Simulation summary

When Cs<sub>4</sub>MgZnO<sub>4</sub> in I222 is calculated with r2SCAN, the calculated smallest direct gap is 2.82 eV.
When paraelectric SbSI in Pnma is calculated with r²SCAN with independent particles and HSE06's gap, the spread of the absorption onset energy E<sub>onset</sub> between polarisations is 0.12 eV.
When TlLaO<sub>2</sub> in R-3m is calculated with r²SCAN+rVV10, the crystal density is 8.21 g cm⁻³, the decomposition energy (negative if stable) is 116 meV per atom and the E<sub>coh</sub> is 5.55 eV per atom.
When Tl<sub>2</sub>MgSiSe<sub>4</sub> in Cm is calculated with r²SCAN+rVV10, the calculated smallest direct gap is 1.79 eV.